Calculated properties

SrAuGaN (strontium gold gallium nitride) (No. 129) by PET-MAD-S 1.6 (machine-learned potential) => G_Hill 18.69 GPa, aggregate Young's modulus Y (VRH) 51.99 GPa, elastic constant C11 83.35 GPa, elastic constant C12 71.75 GPa, elastic constant C13 73.51 GPa, elastic constant C33 128.3 GPa
Fe-Co-Ga compound FeCo4Ga3 (No. 123) by MACE-MPA-0 (machine-learned potential) => G_Hill 88.41 GPa, aggregate Young's modulus Y (VRH) 228.1 GPa, elastic constant C11 258.5 GPa, elastic constant C12 141.7 GPa, elastic constant C13 144.8 GPa, elastic constant C33 251.2 GPa
Cs2NaInCl4 (cesium sodium indium chloride) (No. 10) by SevenNet-l3i5 (machine-learned potential) => G_Hill 5.63 GPa, aggregate Young's modulus Y (VRH) 15.15 GPa, Poisson's ratio (Hill) 0.345, longitudinal wave velocity of the polycrystalline aggregate 2.753 km s⁻¹, S-wave velocity of the polycrystalline material 1.338 km s⁻¹, Debye temperature from elastic constants 135.6 K
CaZrTeO6 (No. 149) by DFT-PBEsol => G_Hill 46.61 GPa, aggregate Young's modulus Y (VRH) 120.8 GPa, elastic constant C11 226.1 GPa, elastic constant C12 115.8 GPa, elastic constant C13 53.23 GPa
Rb2LiTcO4 (rubidium lithium technetium oxide) (No. 82) by DFT-PBEsol => G_Hill 21.24 GPa, aggregate Young's modulus Y (VRH) 54.41 GPa, elastic constant C11 90.40 GPa, elastic constant C12 23.79 GPa, elastic constant C13 27.00 GPa
Ir-Ag compound IrAg7 (No. 225) by PET-OMat-S (machine-learned potential) => G_Hill 34.78 GPa, aggregate Young's modulus Y (VRH) 94.79 GPa, elastic constant C11 138.7 GPa, elastic constant C12 103.4 GPa, elastic constant C44 54.57 GPa, Poisson's ratio (Hill) 0.363
Cd2Zn2S3Se (No. 160) by PET-OMAD-S (machine-learned potential) => G_Hill 22.55 GPa, aggregate Young's modulus Y (VRH) 60.46 GPa, elastic constant C11 96.84 GPa, elastic constant C12 45.67 GPa, elastic constant C13 42.56 GPa, elastic constant C33 114.4 GPa
SrH4O2BrCl (Cm) by DFT (LDA) => G_Hill 4.72 GPa, aggregate Young's modulus Y (VRH) 13.16 GPa, highest Γ-point phonon frequency of the simulation cell 3365 1/cm, Poisson's ratio (Hill) 0.393, longitudinal wave velocity of the polycrystalline aggregate 3.124 km s⁻¹, S-wave velocity of the polycrystalline material 1.311 km s⁻¹
LaMnBiO6 (P312) by DFT-PBEsol (remark: not the ground state) => G_Hill 50.07 GPa, aggregate Young's modulus Y (VRH) 133.7 GPa, elastic constant C11 233.3 GPa, elastic constant C12 127.6 GPa, elastic constant C13 94.77 GPa, elastic constant C33 158.4 GPa
Ti-Rh-Ni compound TiRh2Ni (No. 123) by SevenNet-l3i5 (machine-learned potential) => G_Hill 67.60 GPa, aggregate Young's modulus Y (VRH) 183.2 GPa, elastic constant C11 285.6 GPa, elastic constant C12 147.7 GPa, elastic constant C13 188.9 GPa, elastic constant C33 275.9 GPa
Hf2ZrRuN4 (hafnium zirconium ruthenium nitride) (No. 99) by PET-OMat-S (machine-learned potential) => G_Hill 125.4 GPa, aggregate Young's modulus Y (VRH) 320.9 GPa, elastic constant C11 405.6 GPa, elastic constant C12 190.3 GPa, elastic constant C13 142.0 GPa, elastic constant C33 420.9 GPa
Ba2RuRhSi2 (barium ruthenium rhodium silicide) (No. 115) by PET-MAD-S 1.6 (machine-learned potential) => G_Hill 31.01 GPa, aggregate Young's modulus Y (VRH) 75.49 GPa, elastic constant C11 122.7 GPa, elastic constant C12 37.61 GPa, elastic constant C13 17.04 GPa, elastic constant C33 52.81 GPa
Cd2HgZnTe4 (cadmium mercury zinc telluride) (No. 6) by BEEF-vdW => G_Hill 13.09 GPa, aggregate Young's modulus Y (VRH) 34.64 GPa, highest Γ-point phonon frequency of the simulation cell 143.7 1/cm, Cd3ZnTe4–Hg3ZnTe4 mixing energy (Amm2 endmembers as reference) 1.218 meV atom⁻¹, Poisson's ratio (Hill) 0.323, longitudinal wave velocity of the polycrystalline aggregate 2.932 km s⁻¹
Ba2BiSbO5 (No. 4) by DFT-HSE06 => G_Hill 22.24 GPa, aggregate Young's modulus Y (VRH) 56.96 GPa, highest Γ-point phonon frequency of the simulation cell 661.8 1/cm, Ba2Bi2O5–Ba2Sb2O5 mixing energy (P21/c endmembers as reference) -6.543 meV atom⁻¹, Poisson's ratio (Hill) 0.281, longitudinal wave velocity of the polycrystalline aggregate 3.264 km s⁻¹
Ti-Mo-Cu-Ni compound Ti6Mo2CuNi3 (No. 107) by EAM (force field) => G_Hill 55.22 GPa, aggregate Young's modulus Y (VRH) 145.6 GPa, highest Γ-point phonon frequency of the simulation cell 288.5 1/cm, Poisson's ratio (Hill) 0.319, longitudinal wave velocity of the polycrystalline aggregate 5.622 km s⁻¹, S-wave velocity of the polycrystalline material 2.900 km s⁻¹
Ba2TeCl2 (No. 164) by WC => G_Hill 14.29 GPa, aggregate Young's modulus Y (VRH) 37.40 GPa, elastic constant C11 49.48 GPa, elastic constant C12 24.70 GPa, elastic constant C13 25.13 GPa
ordered Sr0.5Ba0.5Br (No. 166) by MACE-MPA-0 (machine-learned potential) (remark: doubtful: it relaxed to a cell whose proportions differ from the given one's by over 8%) => G_Hill 2.39 GPa, aggregate Young's modulus Y (VRH) 6.61 GPa, elastic constant C11 12.03 GPa, elastic constant C12 5.05 GPa, elastic constant C13 8.54 GPa, elastic constant C33 26.72 GPa
Lu2SiSe (P4/mmm) by PET-OMat-S (machine-learned potential) => G_Hill 37.07 GPa, aggregate Young's modulus Y (VRH) 95.58 GPa, elastic constant C11 108.7 GPa, elastic constant C12 89.98 GPa, elastic constant C13 22.11 GPa, elastic constant C33 194.9 GPa
W-Nb-Rh compound W3NbRh2 (No. 42) by PET-MAD-S 1.6 (machine-learned potential) => G_Hill 76.05 GPa, aggregate Young's modulus Y (VRH) 207.8 GPa, Poisson's ratio (Hill) 0.366, longitudinal wave velocity of the polycrystalline aggregate 4.962 km s⁻¹, S-wave velocity of the polycrystalline material 2.281 km s⁻¹, Debye temperature from elastic constants 303.1 K
Cs2AuCl (cesium gold chloride) (No. 225) by DFT-PBEsol => G_Hill 9.51 GPa, aggregate Young's modulus Y (VRH) 23.80 GPa, elastic constant C11 30.71 GPa, elastic constant C12 8.50 GPa, elastic constant C44 8.58 GPa
BaHN (No. 62) by DFT-PBEsol => G_Hill 16.29 GPa, aggregate Young's modulus Y (VRH) 40.48 GPa, Poisson's ratio (Hill) 0.243, longitudinal wave velocity of the polycrystalline aggregate 3.119 km s⁻¹, S-wave velocity of the polycrystalline material 1.818 km s⁻¹
SrGa2O4 (P21) by DFT-PBEsol => G_Hill 36.75 GPa, aggregate Young's modulus Y (VRH) 93.47 GPa, Poisson's ratio (Hill) 0.272, longitudinal wave velocity of the polycrystalline aggregate 4.935 km s⁻¹, S-wave velocity of the polycrystalline material 2.763 km s⁻¹
Mo-Co-Rh-Ga compound MoCo5RhGa (No. 47) by SevenNet-l3i5 (machine-learned potential) => G_Hill 75.93 GPa, aggregate Young's modulus Y (VRH) 200.8 GPa, highest Γ-point phonon frequency of the simulation cell 260.3 1/cm, MoRh6Ga–MoCo6Ga mixing energy (P4/mmm endmembers as reference) -0.221 meV atom⁻¹, Poisson's ratio (Hill) 0.322, longitudinal wave velocity of the polycrystalline aggregate 5.485 km s⁻¹
In2Ga3Sb3As2 (No. 160) by DFT-PBEsol => G_Hill 26.72 GPa, aggregate Young's modulus Y (VRH) 68.40 GPa, elastic constant C11 89.65 GPa, elastic constant C12 34.83 GPa, elastic constant C13 28.87 GPa, elastic constant C33 102.0 GPa